Rb3AsTeS3 (Pnma); r2SCAN meta-GGA; volume 35.6 A^3/atom
Fe3RhO6 (iron rhodium oxide) (Pna2_1); r²SCAN+U; maximum local magnetic moment 3.83 μ_B; magnetization 0.00 T; ferromagnetic stabilization energy relative to the lowest competing magnetic order -207 meV per magnetic atom
TaV5C3 (tantalum vanadium carbide) (C2/m); r2SCAN meta-GGA; calculated density 7.52 g/cm^3; energy relative to competing phases 109 meV atom⁻¹; energy of cohesion 6.50 eV per atom; electronic density of states at the Fermi level N(E_F) 0.65 per eV per atom
Co2Zn3Sb4 (cobalt zinc antimonide) (P-1); r²SCAN+rVV10; formation energy -0.01 eV per atom
Ga4Si (gallium silicide) (P3m1); r2SCAN meta-GGA; total magnetic moment per atom 0.00 μB/atom
CaGa5Si3 (calcium gallium silicide) (Pm); r2SCAN meta-GGA; total magnetic moment per atom 0.00 μB/atom
FeF3 (ferric fluoride) (P2_1/m); r²SCAN+U; calculated density 3.39 g/cm^3; energy relative to competing phases 8 meV atom⁻¹ [lab value: FeF3 (hexagonal): density 3.52 g/cm³]
Ir6Ge (R-3); r2SCAN meta-GGA; total magnetic moment per atom 0.00 μB/atom
Rb7K2Pt2C4I5 (P21/m); r²SCAN+rVV10; volume 37.0 A^3/atom
Cs5GeO3(NH)(NH2) (C2/m); r2SCAN meta-GGA; energy relative to competing phases 4 meV atom⁻¹
In5GaAl6O18 (P-31m); HSE06 hybrid DFT; total magnetic moment per atom 0.00 μB/atom
Li-Pt-Al compound LiPt2Al (I4/mmm); r2SCAN meta-GGA; bulk modulus B_0 172 GPa
Fe2ZrS7 (iron zirconium sulfide) (Pm); r²SCAN+rVV10; calculated density 4.48 g/cm^3; energy relative to competing phases 174 meV atom⁻¹; energy of cohesion 4.48 eV per atom
Mn-Pd-Pt compound MnPdPt (P4/mmm), (102) surface plane; r2SCAN meta-GGA; surface energy 1.98 J/m²
Cr4Si3 (chromium silicide) (Cmcm); r2SCAN meta-GGA; calculated density 5.39 g/cm^3; energy relative to competing phases 215 meV atom⁻¹; energy of cohesion 4.00 eV per atom; electronic density of states at the Fermi level N(E_F) 0.64 per eV per atom
NiFe2O4 (Ima2); r²SCAN+U; volume 10.5 A^3/atom
Bi2O3 (P212121); r2SCAN meta-GGA; shear modulus 27 GPa; Young's modulus E 69 GPa [lab value: Bi2O3 (β (tetragonal)): Young's modulus 90 GPa (490 nm film on fused quartz, (021) oriented, nanoindentation)]
Y3AlH4 (yttrium aluminum hydride) (P4/mmm), (102) surface plane; r2SCAN meta-GGA; vacuum work function 3.37 eV
SrGePN3 (Pnma); r2SCAN meta-GGA; volume 15.1 A^3/atom
Ba6Si (barium silicide) (P-62m); r2SCAN meta-GGA; calculated density 3.75 g/cm^3; energy of cohesion 2.50 eV per atom; electronic density of states at the Fermi level N(E_F) 0.37 per eV per atom
ZnO (P63/mmc); r2SCAN meta-GGA; calculated density 6.88 g/cm^3; energy relative to competing phases 271 meV atom⁻¹; energy of cohesion 3.49 eV per atom [lab value: ZnO (P63mc): cohesive energy 728.18 kJ/mol, or 3.7735 eV per atom (atomisation enthalpy at 298 K); ZnO (zincite, P63mc): density 5.66 g/cm³ (293 K)]
Sr3Bi2O (strontium bismuth oxide) (Cmcm); HSE06 hybrid DFT; calculated bandgap energy 0.00 eV
Co2Pd11In3S2 (cobalt palladium indium sulfide) (I4/mmm); r2SCAN meta-GGA; shear modulus 43 GPa; Young's modulus E 117 GPa
ZrSnGe (zirconium tin germanide) (Cmcm); r2SCAN meta-GGA; calculated density 6.87 g/cm^3; energy relative to competing phases 96 meV atom⁻¹; energy of cohesion 4.76 eV per atom; electronic density of states at the Fermi level N(E_F) 0.42 per eV per atom
Cu2Ni3S4 (P321); r²SCAN+rVV10; formation energy -0.38 eV per atom
Fe2Nd2O3Se2 (I4/mmm); r2SCAN meta-GGA; current spin polarization along the optimal direction 0.00 %; max. AM spin splitting 0.00 eV; mean altermagnetic spin-splitting energy ⟨ΔE⟩ 0.000 eV; altermagnetic (AM) stabilisation energy ΔE = min(E_non-AM) − min(E_AM) -38.4 meV per magnetic atom
Ni-Pd-Tl compound NiPd6Tl (P4/mmm); r2SCAN meta-GGA (remark: the magnetic order is undecided); maximum local magnetic moment 1.21 μ_B; magnetization 0.21 T; unsigned degree of spin polarisation at E_F 34 %
MgGeBi2 (I-42d), (101) surface plane; r²SCAN+rVV10 (remark: perhaps lowered by a distortion); surface energy 0.56 J/m²
Mg3Sb2As4 (C2/m); r²SCAN+rVV10; formation energy -0.29 eV per atom
CuSiO3 (Cmcm), double counting: following, bands: pbesol, kelvin: 600; PBEsol+DMFT at 600 K, paramagnetic; max. long-lived local moment m_z (DMFT, PM phase) 0.86 μ_B; maximum instantaneous local moment along a single axis (DMFT) 0.94 μ_B
Cu3ZnO4 (copper zinc oxide) (P-1); r2SCAN meta-GGA; calculated bandgap energy 0.57 eV
Fe2O(AsO4) (P2/c); r²SCAN+U; calculated bandgap energy 0.44 eV